GGA-PBEsol gives a single Rh adatom at a close-packed step of Rh(100) (remark: the same calculation in r2SCAN+rVV10 missed its lab check on barriers) a hopping barrier on the upper terrace of 1.055 eV, a hopping barrier along the step's foot of 0.806 eV, a barrier for descending the step by a hop, from its upper edge of 1.457 eV, a Ehrlich-Schwoebel barrier by a hop (descent saddle less terrace saddle) of 0.468 eV, a barrier for descending the step by exchange, from its upper edge of 1.172 eV and a Ehrlich-Schwoebel barrier by exchange (descent saddle less terrace saddle) of 0.183 eV.

RPBE on r2SCAN+rVV10 geometries predicts that t-ZrO2(100) (space group P42/nmc) between Ti-terminated TiN(111) electrodes in short circuit (8 cation planes thick, clamped to the polar phase's lattice, pseudocubic indices, fourfold axis in the plane along the polar phase's long axis, rock-salt TiN strained to fit the film, abrupt single-domain model) (remark: not checked against measurements; a band edge is near the Fermi level in r2SCAN+rVV10, so carriers may spill into the film) has a part of the energy relative to the polar capacitor that comes from the two interfaces and the field of -0.33 J/m².

LAK with a full core hole on r2SCAN geometries gives an O atom (neighbours Zn at 1.95 Å (which has 4 O), Zn at 2.03 Å (4 O), Zn at 2.10 Å (4 O), In at 2.12 Å (4 O); 2.12 Å from the defect) at an O vacancy (charge +2; the missing O was bonded to 2 In and 2 Zn; nearest metals Zn at 2.0 Å, Zn at 2.4 Å, In at 2.4 Å, In at 2.7 Å and Zn at 3.0 Å) in amorphous indium gallium zinc oxide with an atomic ratio of In:Ga:Zn = 5:1:6 (spectral broadening 1 eV, measured ZnO peak used as the energy calibration standard) (remark: such values missed their lab check; a learned potential made the glass) an onset of the O K-edge absorption (where the cross-section reaches 0.25 Mb) of 531.44 eV, a centroid of the O K-edge absorption (over 528 to 548 eV) of 538.33 eV, a peak energy of the O K-edge absorption (1st of 4 peaks) of 533.6 eV, a peak energy of the O K-edge absorption (2nd of 4 peaks) of 535.5 eV, a peak energy of the O K-edge absorption (3rd of 4 peaks) of 537.5 eV and a peak energy of the O K-edge absorption (4th of 4 peaks) of 541.0 eV.

ωB97M-V//PBE0-D3(BJ) gives the gas-phase reaction WBr4 + SiH4 → WHBr3 + SiH3Br (remark: not checked against measurements) a reaction enthalpy at 298 K of 28.8 kJ/mol, a Gibbs energy of reaction at 298 K and 1 bar of 18 kJ/mol, a Gibbs energy of reaction at 500 K and 1 bar of 9 kJ/mol and a Gibbs energy of reaction at 700 K and 1 bar of 0.0 kJ/mol.

HSE predicts that substitutional chromium in Ge (germanium) (most stable geometry for each charge state) has an isotropic principal value of the elastic dipole (positive if it expands the crystal) (charge 0) of 1.7 eV.

LAK on r2SCAN geometries gives an In atom (bonded to 6 O; to 5 O without the defect; 2.60 Å from the defect) at interstitial H (charge -1; as a hydroxyl; nearest metals Zn at 2.3 Å, In at 2.5 Å, In at 2.6 Å, In at 2.6 Å and In at 2.8 Å) in amorphous indium gallium zinc oxide with an atomic ratio of In:Ga:Zn = 4:1:1 (remark: such values missed their lab check, which had only other elements; a learned potential made the glass; it may ionize in a larger cell; metals trap two of the electrons, and in HSE06 such forms are almost never as stable as charge +1) a quadrupole coupling C_Q of ¹¹⁵In of -268 MHz.

a collision-limit estimate on PBE0-D3(BJ) gives the gas-phase reaction CoCp(cod) → CoCp + cod (cod: 1,5-cyclooctadiene) (remark: not checked against measurements) a log10 of an upper bound on the high-pressure rate constant in s⁻¹ (200 °C) of -6.2, a log10 of an upper bound on the high-pressure rate constant in s⁻¹ (300 °C) of -1.5 and a log10 of an upper bound on the high-pressure rate constant in s⁻¹ (400 °C) of 1.7.

PBE0-D3(BJ) on r2SCAN+rVV10 geometries gives the reaction Al-O + H2O → Al-OH + H-O of one molecule with one Al-O bond in amorphous phase of MgAl2O4 (Al–O scission at a site chosen as representative, 1.91 Å bond, target Al bound to 6 O, leaving-group O shared by 3 Al and 1 Mg at 91°, 95° and 166° to the cleaved bond) (remark: barely checked against measurements; a learned potential made the glass; other bonds change too; probably about 0.2 eV too low, to judge by coupled cluster on molecules; the search is unsure in glasses with a metal; includes the molecule's move from another atom, where it may react more easily) an activation barrier (from the molecule's lowest state beside the bond) of 2.67 eV.

r²SCAN gives an O atom (bonded to 2 In and 1 Ga; 2.80 Å from the defect) at an O vacancy holding two H (charge 0; as two H on metals; the missing O was bonded to 1 In, 1 Ga and 1 Zn; nearest metals Ga at 1.7 Å, Zn at 1.8 Å, In at 2.7 Å, Zn at 2.8 Å and In at 3.5 Å) in InGaZnO4 (amorphous, low density, 5.24 g/cm³) (remark: such values missed their lab check; a learned potential made the glass) a quadrupole coupling C_Q of ¹⁷O of 5.13 MHz and a field-gradient asymmetry η of 0.56.

transition-state theory on ωB97M-V//r2SCAN+rVV10 gives H2 adsorbed on a full inhibitor layer of iodoethane (bound by EtI + H* → C2H5* + HI; 4.5 per nm²) on amorphous Al2O3 with 7.2 OH per 100 Å² of surface (supercell area of 1.11 nm²) (remark: r2SCAN+rVV10 missed its lab check on layers' densities and losses; one patch of a glass that a learned potential made; the slab has a lower form) a Arrhenius activation energy of molecular desorption (250 °C) of 0.06 eV, a log10 of the rate constant of molecular desorption in s⁻¹ (150 °C) of 12.4, a log10 of the rate constant of molecular desorption in s⁻¹ (250 °C) of 12.6, a log10 of the rate constant of molecular desorption in s⁻¹ (350 °C) of 12.7 and a log10 of the rate constant of molecular desorption in s⁻¹ (450 °C) of 12.7.

optB88-vdW//rev-vdW-DF2 predicts that the reaction Ru(C6H6)(chd)* → Ru(C6H6)* + chd* on Ru(0001) precovered with 7.5 O per nm² (1.59 nm² cell, chd: 1,3-cyclohexadiene) (remark: the same calculation in rev-vdW-DF2 missed its lab check on clean surfaces' barriers) has an activation barrier from the adsorbed reactant of 3.39 eV and an energy of the transition state relative to the gas-phase reactant of 2.00 eV.

HSE06 on r2SCAN geometries predicts that the coherent twin boundary on (111) in GaP (gallium phosphide) [F-43m, cubic] (rotation twin, in-plane biaxial strain of −2%) (remark: not checked against measurements) has a fault energy of 10.0 mJ/m².

harmonic transition-state theory on RPBE//rev-vdW-DF2 predicts that MoCl4* dissociation to MoCl3* + Cl* at the (111) surface of molybdenum (remark: it probably has a faster way to split; the saddle is mainly another motion than the bond's breaking; further bonds break past the saddle) has a log10 of the forward rate constant in s⁻¹ (200 °C) of 11.1, a log10 of the forward rate constant in s⁻¹ (300 °C) of 11.3, a log10 of the forward rate constant in s⁻¹ (400 °C) of 11.5, a log10 of the backward rate constant in s⁻¹ (300 °C, per site at unit coverages) of -9.1 and a log10 of the reaction probability per collision from the gas (300 °C) of 0.0.

HSE06-D3//r2SCAN+rVV10 predicts that adsorbed TaCl5 on amorphous HfO2 at an OH coverage of 6.7 groups per nm² (intact molecule, surface coverage 0.84 nm^-2) (remark: not checked against measurements; one small patch, and a learned potential made the glass; a bond of the surface opens) has an adsorption energy (negative if bound) of -2.56 eV.

B2GP-PLYP-D3(BJ)//ωB97X-D3(BJ) predicts that the gas-phase ion-pair formation e⁻ + SbI → Sb⁺ + I⁻ + e⁻ (remark: not checked against measurements; an atom's spin-orbit lowering may be too small) has a thermochemical threshold energy at 0 K of 7.79 eV.

scalar-relativistic ωB97M-V gives the isolated neutral Os–Au diatomic system (ΔE = E_pair − ΣE_atom, lowest electronic state identified) (remark: not checked against measurements; lacks spin-orbit coupling, which matters here) an interaction energy (2 Å apart) of 1.714 eV, an interaction energy (2.2 Å apart) of -0.616 eV and an interaction energy (2.4 Å apart) of -1.423 eV.